Calculated properties

Hg₂PtBr₆ (space group P-1, no. 2); r2SCAN+rVV10; heat of formation -0.38 eV atom⁻¹
Tl₂TeBr₆ (space group I4/m, no. 87); r2SCAN; heat of formation -0.70 eV atom⁻¹
SnPO₃ (space group P-3, no. 147); r2SCAN+rVV10; heat of formation -1.90 eV atom⁻¹
RbTlBr₃ (space group Fm-3m, no. 225); HSEsol; heat of formation -1.15 eV atom⁻¹
GdCmO₃ (space group P3m1, no. 156); r2SCAN; heat of formation -3.59 eV atom⁻¹
SrSi2O2N2 (space group Cmc21); PBE; heat of formation -2.01 eV atom⁻¹
FeNi4P (space group Cmcm); r2SCAN; heat of formation -0.22 eV atom⁻¹
Ni₂SbF₆ (space group P-31m, no. 162); r2SCAN+rVV10; heat of formation -2.00 eV atom⁻¹
NbOCl2 (space group C2); vdW-DF2; heat of formation -2.13 eV atom⁻¹; vs experiment: formation enthalpy = -774 kJ/mol (298 K)
LuYPd₂Bi₂ (space group P-4m2, no. 115); r2SCAN+rVV10; heat of formation -1.01 eV atom⁻¹
MnAgZn (space group Pnma); r2SCAN; heat of formation -0.01 eV atom⁻¹
Na₂NiRhO₆ (space group C2/c, no. 15); r2SCAN+U; heat of formation -1.05 eV atom⁻¹